First-principles data

Task: estimate the PET-OMat-S (machine-learned potential) result for PtAl3 [R-3m].
Answer: minimum optical phonon frequency ω_min at the Γ point (imaginary modes negative) 91.63 1/cm

Task: estimate the PBEsol result for monoclinic ordered Sn0.5Ge0.5 [C2/m, #12] (at 8 GPa).
Answer: mean density of states in a window of roughly ±0.2 eV centred on EF 0.016 states/eV per atom

Q: What does PBEsol+DMFT give for Ru2Co [P63/mmc] (on the lattice of Fe2Co)?
A: The largest lasting magnetic moment of any d shell in the paramagnetic regime is 0.330 Bohr magnetons, the max. d-shell μ_inst is 1.541 Bohr magnetons and the m*/m_band is 1.370.

Q: What does r²SCAN give for tetragonal CdSr2Ba [I4/mmm, #139] (remark: without LO-TO splitting)?
A: The maximum zone-center phonon frequency (no LO-TO splitting) is 102 1/cm.

Task: estimate the LDA result for trigonal ordered PtS1.25Te0.75 [P3m1, #156].
Answer: ΔEf -0.39 eV per atom

Task: estimate the HSE06 result for monoclinic HgZnPd4Ca4 [C2/m, #12].
Answer: atomic volume 22.4 A^3/atom

Q: What does LDA give for tetragonal AlGa2InSb4 [P-42m, #111] (remark: without LO-TO splitting)?
A: The maximum zone-center phonon frequency (no LO-TO splitting) is 316 1/cm.

Task: estimate the r²SCAN result for CsYS2 [R3m].
Answer: computed electronic band gap 2.70 eV

Task: estimate the HSE06 result for orthorhombic Cu4KRb3O4 [Imm2, #44].
Answer: ΔEf -0.98 eV per atom

Task: estimate the r²SCAN result for Y4AsSbBi2 [P2/m].
Answer: minimum optical phonon frequency ω_min at the Γ point (imaginary modes negative) 61.15 1/cm

Task: estimate the TPSS result for rhombohedral Sn3Ni4Cu2Sb3 [R32, #155] (remark: doubtful: it includes the strain energy of another functional's geometry).
Answer: ΔE_mix vs. P-6m2 Ni2SnSb and P-6m2 Cu2SnSb 0.938 meV atom⁻¹

Q: What does PBEsol give for trigonal BiMoBaO6 [P312, #149]?
A: The bulk modulus K is 74 GPa.